compound & case & method & remark & result \\
\hline
conversion of surface-bound CH$_3$CH(CH$_3$)OH to surface-bound CH$_3$C(CH$_3$)OH and one H adatom on Ru(0001) with acac preadsorbed at an areal density of 2.5 nm⁻² & 1.59 nm² cell, acac: acetylacetonate & RPBE//rev-vdW-DF2 & the barrier may be too high, as the path starts above the reactants' lowest state; the reactant is unbound in this method, so this means little & forward activation barrier from the adsorbed reactant 1.23 eV \\
the reaction AlBrI2* → AlBrI* + I* on Al-terminated D023-ZrAl3(110) & - & r²SCAN+rVV10//rev-vdW-DF2 & the same calculation in rev-vdW-DF2 missed its lab check; the saddle is mainly another motion than the bond's breaking & forward activation barrier from the adsorbed reactant 0.03 eV; transition-state level on the energy profile, with the gas-phase reactant as zero -2.63 eV \\
Si$_3$H$_8$* → SiH$_3$SiH$_2$SiH$_2$* + H* on a RuSi(110) slab (CsCl type, Ru/Si-terminated) with a preadsorbed Si coverage of 14.4 nm⁻² & 0.97 nm² cell & rev-vdW-DF2 & this method missed its lab check on clean surfaces' barriers & forward activation barrier from the adsorbed reactant 0.71 eV; transition-state level on the energy profile, with the gas-phase reactant as zero 0.18 eV \\
CH$_3$OH* → CH$_2$OH* + H* on Mo(110) precovered with 6.2 I/nm² & 1.12 nm² cell & RPBE//rev-vdW-DF2 & the reactant is unbound in this method, so this means little & forward activation barrier from the adsorbed reactant 1.34 eV \\
H–P bond cleavage in adsorbed PH on Cu(111), leaving H* and P* & - & rev-vdW-DF2 & this method missed its lab check & forward activation barrier from the adsorbed reactant 0.41 eV \\
Ni(PF$_3$)$_2$* → Ni(PF$_3$)* + PF$_3$* on Al-terminated Ni$_2$Al$_3$(10$\bar{1}$1) & - & r²SCAN+rVV10//rev-vdW-DF2 & the same calculation in rev-vdW-DF2 missed its lab check & forward activation barrier from the adsorbed reactant 1.28 eV \\
CC(O)CCO* dissociation into CC(C)O* and CO* on Ir(100) & - & rev-vdW-DF2 & this method missed its lab check & forward activation barrier from the adsorbed reactant 0.42 eV \\
CH$_3$CCH(ad) → CH$_3$CC(ad) + H(ad) on Al/Ni-terminated NiAl(110) precovered with Al(CH$_3$) at 5.3 × 10¹⁴ cm⁻² & 0.94 nm² cell & rev-vdW-DF2 & this method missed its lab check on clean surfaces' barriers; the layer rearranges into a higher form than its reference, and a lower one may exist & forward activation barrier from the adsorbed reactant 1.69 eV; reverse E$_a$ relative to isolated adsorbed products 1.25 eV; transition-state destabilisation relative to the clean surface, both energies referenced to the gas (positive = less stable) 0.60 eV \\
formation of Mo(NH$_2$)I$_2$* and HI* from Mo(NH$_2$)(HI)I$_2$* on the Mo/N-terminated (001) facet of β-phase Mo$_2$N & - & rev-vdW-DF2 & this method missed its lab check; close to its periodic image, so may depend on the cell's size & forward activation barrier from the adsorbed reactant 0.31 eV \\
Rh(CH$_2$CHCH$_2$)(CO)$_2$* → Rh(CH$_2$CHCH)(CO)$_2$* + H* on Al/Rh-terminated RhAl(110) with 7.9 H/nm² preadsorbed & 1.01 nm² cell & RPBE//rev-vdW-DF2 & - & forward activation barrier from the adsorbed reactant 2.01 eV; transition-state level on the energy profile, with the gas-phase reactant as zero 1.38 eV; transition-state destabilisation relative to the clean surface, both energies referenced to the gas (positive = less stable) 1.51 eV \\
the reaction Ti(N(CH3)2)3(Cp)* → Ti(N(CH3)2)3* + (Cp)* on Si-terminated C54-TiSi2(111) precovered with 17.6 Ti per nm² & 1.82 nm² cell & rev-vdW-DF2 & this method missed its lab check on clean surfaces' barriers; the program warned about an electronic state; an adsorbed state may be short-lived & forward activation barrier from the adsorbed reactant 0.06 eV \\
Cl stripping from SiCl$_3$N(C(CH$_3$)(NCH(CH$_3$)$_2$))(CH(CH$_3$)$_2$)* to SiCl$_2$N(C(CH$_3$)(NCH(CH$_3$)$_2$))(CH(CH$_3$)$_2$)* + Cl* on NiSi(010) with Ni/Si termination (axes b < a < c) & - & rev-vdW-DF2 & this method missed its lab check; a lower, chelated state may have been missed & forward activation barrier from the adsorbed reactant 0.56 eV \\
reaction RhF6* → RhF5* + F* on Si-terminated MnP-type RhSi(011) (axes b < a < c) precovered with 3.8 N(CH3)2 per nm² & 1.58 nm² cell & RPBE//rev-vdW-DF2 & the layer rearranges into a higher form than its reference, and a lower one may exist & forward activation barrier from the adsorbed reactant 0.10 eV \\
the reaction Ti(CH3)2(NH3)Cp2* → Ti(CH3)(NH3)Cp2* + CH3* on N/Ti-terminated TiN(100) & - & RPBE//rev-vdW-DF2 & - & forward activation barrier from the adsorbed reactant 0.69 eV \\
reaction Mo(CH3NCH2)* → Mo* + CH3NCH2* on Mo/Si-terminated tetragonal MoSi2(110) & - & rev-vdW-DF2 & this method missed its lab check; the saddle has no imaginary mode on a rigid slab & forward activation barrier from the adsorbed reactant 0.69 eV \\
the reaction ScCp3* → Sc(cyclo[CCHCHCHCH])Cp2* + H* on Sc/Si-terminated ScSi(010) (axes c < a < b) & - & r²SCAN+rVV10//rev-vdW-DF2 & the same calculation in rev-vdW-DF2 missed its lab check; an adsorbate's ring lies on the surface, and has nearly left its metal & forward activation barrier from the adsorbed reactant 0.43 eV \\
surface reaction cyclo[CCCHCHCH](ads) → cyclo[CCCCHCH](ads) + H(ads) on Ti$_5$Si$_3$(0001) with mixed Si/Ti termination & - & optB88-vdW//rev-vdW-DF2 & the same calculation in rev-vdW-DF2 missed its lab check; the program warned about an electronic state & forward activation barrier from the adsorbed reactant 1.37 eV \\
CH$_3$OH* → CH$_3$O* + H* on Rh(211) precovered with 5.6 Cl/nm² & 1.07 nm² cell & rev-vdW-DF2 & this method missed its lab check on clean surfaces' barriers & forward activation barrier from the adsorbed reactant 0.93 eV; reverse E$_a$ relative to isolated adsorbed products 0.57 eV; transition-state destabilisation relative to the clean surface, both energies referenced to the gas (positive = less stable) 0.49 eV \\
loss of one H atom from adsorbed CCHCH$_2$CHCCHCHC to the Pt(111) surface, leaving CCHCHCHCCHCHC* and H* & - & r²SCAN+rVV10//rev-vdW-DF2 & the same calculation in rev-vdW-DF2 missed its lab check & forward activation barrier from the adsorbed reactant 1.13 eV \\
MoF$_5$(ads) → MoF$_4$(ads) + F(ads) on Mo$_3$Si(110) (Si termination, Si precoverage 8.9 nm⁻²) & 1.35 nm² cell & rev-vdW-DF2 & this method missed its lab check on clean surfaces' barriers & forward activation barrier from the adsorbed reactant 0.22 eV; transition-state level on the energy profile, with the gas-phase reactant as zero -1.66 eV; transition-state destabilisation relative to the clean surface, both energies referenced to the gas (positive = less stable) 1.03 eV \\
the reaction Ni(CH2CHCH2)(Cp)* → Ni(cyclo[CCHCHCHCH])(CH2CHCH2)* + H* on Ni-terminated δ-Ni2Si(100) (axes b < a < c) precovered with 1.9 CH2CHCH2 per nm² & 1.05 nm² cell & r²SCAN+rVV10//rev-vdW-DF2 & the same calculation in rev-vdW-DF2 missed its lab check on clean surfaces' barriers; the layer rearranges into a higher form than its reference, and a lower one may exist; an adsorbate's ring lies on the surface, and has nearly left its metal; the barrier may be too high, as the path starts above the reactants' lowest state & forward activation barrier from the adsorbed reactant 1.28 eV \\
SiI$_3$* → SiI$_2$* + I* on the Si-terminated Mo$_5$Si$_3$(110) surface & - & r²SCAN+rVV10//rev-vdW-DF2 & the same calculation in rev-vdW-DF2 missed its lab check; the barrier may be too low, as DFT didn't follow the whole path; the saddle is mainly another motion than the bond's breaking & forward activation barrier from the adsorbed reactant 0.08 eV \\
CHNH$_2$* dissociation to CNH$_2$* + H* on the RuAl(110) surface exposing both Al and Ru & - & r²SCAN+rVV10//rev-vdW-DF2 & the same calculation in rev-vdW-DF2 missed its lab check; the slab's lower magnetic state isn't used & forward activation barrier from the adsorbed reactant 0.36 eV \\
reaction AlH3(N(CH3)3)* → AlH3* + N(CH3)3* on Al/Sc-terminated Al3Sc(111) precovered with 2.5 (MeCp) per nm² & 2.03 nm² cell & r²SCAN+rVV10//rev-vdW-DF2 & the same calculation in rev-vdW-DF2 missed its lab check on clean surfaces' barriers; the surface itself rearranges; the layer rearranges into a higher form than its reference, and a lower one may exist; it may split as it lands; may include a further rebuilding of the surface & forward activation barrier from the adsorbed reactant 0.58 eV \\
the reaction AlH(CH3)2I* → AlH(CH3)I* + CH3* on Al/Cu-terminated θ-CuAl2(101) & - & RPBE//rev-vdW-DF2 & a bond is so stretched that an adsorbate may be little more than its pieces; the surface itself rearranges; the barrier may be far too high, as the path may not begin at the reactant's lowest pose & forward activation barrier from the adsorbed reactant 0.95 eV \\
splitting of surface-bound HfNI$_2$ into surface-bound HfI$_2$ and one nitrogen adatom on the hafnium/nitrogen-terminated (100) face of HfN & - & r²SCAN+rVV10//rev-vdW-DF2 & the same calculation in rev-vdW-DF2 missed its lab check & forward activation barrier from the adsorbed reactant 3.13 eV \\
TaF$_5$(a) → TaF$_4$(a) + F(a) on Si-terminated TaSi$_2$(10$\bar{1}$2) predosed to a coverage of 13.8 H atoms/nm² & 1.53 nm² cell & RPBE//rev-vdW-DF2 & the layer rearranges into a higher form than its reference, and a lower one may exist & forward activation barrier from the adsorbed reactant 1.18 eV; transition-state level on the energy profile, with the gas-phase reactant as zero 1.18 eV \\
the reaction Ti(CH3)Cp2* → Ti(CH3)(Cp)* + (Cp)* on Si-terminated TiSi(210) (axes b < c < a) & - & r²SCAN+rVV10//rev-vdW-DF2 & the same calculation in rev-vdW-DF2 missed its lab check; the barrier may be too low, as DFT didn't follow the whole path & forward activation barrier from the adsorbed reactant 0.37 eV \\
Ta(NH$_3$)Br$_5$* dissociation into TaBr$_5$* + NH$_3$* on the nitrogen-terminated (10$\bar{1}$1) surface of ε-TaN & - & optB88-vdW//rev-vdW-DF2 & the same calculation in rev-vdW-DF2 missed its lab check; the path may rise further; only an estimate, as no saddle converged; a reactant or product has no intact minimum; further bonds break past the saddle & forward activation barrier from the adsorbed reactant 0.20 eV \\
CCC(ads) → C2(ads) + C(ads) on mixed-terminated (Co/Si) CoSi$_2$(110) & - & optB88-vdW//rev-vdW-DF2 & the same calculation in rev-vdW-DF2 missed its lab check & forward activation barrier from the adsorbed reactant 1.79 eV \\
Si$_3$H$_8$* → SiH$_3$SiHSiH$_3$* + H* elementary reaction on Si-terminated PtSi ((011) facet, axes b < a < c) with an Si precoverage of 15.8 per nm² & 1.58 nm² cell & rev-vdW-DF2 & this method missed its lab check on clean surfaces' barriers; the surface itself rearranges; the search may have missed a lower arrangement of the layer & forward activation barrier from the adsorbed reactant 0.58 eV; transition-state level on the energy profile, with the gas-phase reactant as zero 0.02 eV; transition-state destabilisation relative to the clean surface, both energies referenced to the gas (positive = less stable) 0.35 eV \\
surface reaction SiH$_3$Br* → SiH$_3$* + Br* over ZrSi$_2$(021), Si-terminated, axes c < a < b & - & RPBE//rev-vdW-DF2 & - & forward activation barrier from the adsorbed reactant 0.25 eV; transition-state level on the energy profile, with the gas-phase reactant as zero 0.31 eV \\